Crystal, Space group, Functional, Remark, Result
trigonal AlSnSe3, "P-31m, #162", rMS-RPBEl, doubtful, direction-averaged hole mass m_h (harmonic mean) 1.114 m_e
monoclinic Ca3Sn2PbS6, "C2/m, #12", HSE06, doubtful: the gap is so narrow that the bands may be inverted, direction-averaged hole mass m_h (harmonic mean) 0.052 m_e
Ag2Zn2In2TeSe5, P1, r²SCAN+D4+SOC, doubtful, direction-averaged hole mass m_h (harmonic mean) 0.162 m_e
ZrRuTe, F-43m, WC, -, direction-averaged hole mass m_h (harmonic mean) 0.720 m_e; polycrystalline shear modulus in the Voigt-Reuss-Hill approximation 65.51 GPa; isotropic Young's modulus in the Voigt–Reuss–Hill (VRH) scheme 172.2 GPa; c11 248.6 GPa; c12 107.0 GPa
trigonal B8As7P, "P3m1, #156", LDA, -, direction-averaged hole mass m_h (harmonic mean) 0.312 m_e
triclinic Sr2Se5S, "P1, #1", mTASK, -, direction-averaged hole mass m_h (harmonic mean) 0.645 m_e
BeCdSi2P4, I-4, PBEsol, -, direction-averaged hole mass m_h (harmonic mean) 0.304 m_e; polycrystalline shear modulus in the Voigt-Reuss-Hill approximation 52.19 GPa; isotropic Young's modulus in the Voigt–Reuss–Hill (VRH) scheme 131.1 GPa; c11 137.8 GPa; c12 62.40 GPa
tetragonal BaLa2ZnSe5, "I4/mcm, #140", r²SCAN, -, direction-averaged hole mass m_h (harmonic mean) 0.610 m_e
tetragonal LaPbO2Br, "I4mm, #107", WC, -, direction-averaged hole mass m_h (harmonic mean) 2.679 m_e
triclinic In3AuO6, "P-1, #2", PBEsol, -, direction-averaged hole mass m_h (harmonic mean) 1.190 m_e; polycrystalline shear modulus in the Voigt-Reuss-Hill approximation 57.03 GPa; isotropic Young's modulus in the Voigt–Reuss–Hill (VRH) scheme 153.1 GPa; highest zone-center phonon frequency of the computed cell 632.4 cm⁻¹; Hill-averaged Poisson ratio 0.342; longitudinal sound speed in the polycrystalline material 5.269 km/s
Ba2RhTaO6, Fm-3m, HSE06, doubtful, direction-averaged hole mass m_h (harmonic mean) 2.015 m_e
orthorhombic Li3SbSe2S2, "Fmm2, #42", PBEsol, doubtful, direction-averaged hole mass m_h (harmonic mean) 0.671 m_e
orthorhombic Br4ICl3, "Imm2, #44", r²SCAN+D3(BJ), -, direction-averaged hole mass m_h (harmonic mean) 1.505 m_e; polycrystalline shear modulus in the Voigt-Reuss-Hill approximation 5.56 GPa; isotropic Young's modulus in the Voigt–Reuss–Hill (VRH) scheme 14.23 GPa; highest zone-center phonon frequency of the computed cell 275.4 cm⁻¹; mixing enthalpy with respect to Cmcm BrCl and Cmcm BrI -17.26 meV/atom; Hill-averaged Poisson ratio 0.279
monoclinic Ti2Pt2S6TeSe, "Cm, #8", r²SCAN, doubtful: the gap is so narrow that the bands may be inverted, direction-averaged hole mass m_h (harmonic mean) 0.682 m_e
Sr3PbO4, I4mm, SCAN, -, direction-averaged hole mass m_h (harmonic mean) 0.423 m_e
tetragonal ScGa2AlN4, "I-4, #82", r²SCAN, -, direction-averaged hole mass m_h (harmonic mean) 2.652 m_e